With PET-MAD-S 1.6 (machine-learned potential), we obtain for CuZr in Cmcm an energy per atom referenced to the Cm structure of 6.95 meV per atom.

With MS2, we obtain for PbCs2Se3 in C2/m, #12 a computed band gap of 1.39 eV.